| Crystal | Symmetry | System | Functional | Result |
|---|---|---|---|---|
| gamma-Ba₄Ta₂O₉ | P6₃/m, #176 | Mn dopant on a Ta site (Mn_Ta), site fraction 1/4 | GGA-PBEsol | theoretical max. energy gap near E_F 0.931 eV; theoretical E_LUMO − E_HOMO 0.061 eV |
| monoclinic sodium thiocarbonate | C2/c, #15 | Zn dopant on a Na site (Zn_Na), site fraction 1/12 | r2SCAN+D3(BJ)-ATM | theoretical max. energy gap near E_F 1.388 eV; theoretical E_LUMO − E_HOMO 0.000 eV |
| NaAg2InCl6 | R3 | Cd substituting for In, 14.3% Cd | HSE | theoretical max. energy gap near E_F 3.064 eV; theoretical E_LUMO − E_HOMO 0.000 eV; net spin magnetisation per cell 1 Bohr magnetons; largest on-site spin moment 0.107 Bohr magnetons |
| monoclinic KCu₂NbSe₄ | Pm, #6 | Sb dopant on a Se site (Sb_Se) (next to 1 Cu and 1 Nb), site fraction 1/16 | PBE0 | theoretical max. energy gap near E_F 1.722 eV; theoretical E_LUMO − E_HOMO 1.722 eV; net spin magnetisation per cell 1 Bohr magnetons; largest on-site spin moment 0.439 Bohr magnetons |